First-principles data

When interstitial H in non-crystalline Ga-Zn oxide of metal ratio Ga:Zn = 1:1 (mean over 7 sites with 1 Ga + 1 Zn around the site) is calculated with HSE06 (remark: a learned potential made the glass; probably too shallow; leaves out levels buried in the valence band), the filled Kohn-Sham level of H relative to the conduction band minimum (charge -1) is -2.45 eV.

When interstitial H in amorphous In-La oxide (In:La = 5:1) (mean over sites) is calculated with HISS (remark: a learned potential made the glass; leaves out levels buried in the valence band, so may be too shallow), the filled Kohn-Sham level of H relative to the conduction band minimum (charge -1) is -2.73 eV.

When interstitial H in non-crystalline In-Mg oxide of metal ratio In:Mg = 5:1 (mean over sites) is calculated with HISS (remark: a learned potential made the glass; leaves out levels buried in the valence band, so may be too shallow), the filled Kohn-Sham level of H relative to the conduction band minimum (charge -1) is -2.41 eV.